Calculated properties

[r2SCAN] tetragonal rubidium gold bromide Rb2AuBr4 in P4/mmm, tetragonal: ρ = 4.314 g cm⁻³, average nearest-neighbor distance = 2.852 Å, unit cell dimension a = 7.644 Å, unit-cell parameter c = 4.528 Å, mean interatomic distance between rubidium and its 8 nearest neighbouring atoms = 3.528 Å
[r2SCAN] monoclinic RaIrPtSe4O2 in C2, monoclinic: ρ = 7.724 g cm⁻³, average nearest-neighbor distance = 2.266 Å, unit cell dimension a = 5.700 Å, length of lattice vector b = 10.81 Å, unit-cell parameter c = 6.815 Å, conventional unit-cell parameter β = 100.3 deg